DFT results

Compound	Space group	System	Functional	Result
intermetallic ScPt2Cd	No. 119	keeping the ScPt2In lattice	HSE06	calculated band gap 0.0 eV
Sr4SeTe3	No. 65	-	HSE06	E_f -2.0 eV atom⁻¹